First-principles data

formula & space group & case & theory & remark & result \\
\hline
La5InTe4 & I4/m & neutral La vacancy (next to 1 In and 5 Te), 30-atom cell & r²SCAN+D4 & - & N(E) within ~0.4 eV of E$_{F}$ 0.482 states/eV per atom \\
K2NiF4-type Ba$_{2}$O$_{4}$Zr & - & Ti substitutional on Ba, 1 in 10 & PBEsol+SOC & doubtful: the moment doesn't fit the electron count, so bands are partly filled on this k-mesh & net spin magnetic moment per cell 1.782 μB; largest atomic spin magnetic moment 0.834 μB; largest single-atom μ$_{orb}$ (magnitude) 0.028 μB \\